First-principles data

BKS (force field) gives alpha-quartz silica an energy relative to the P41212 structure of -56.81 meV/atom.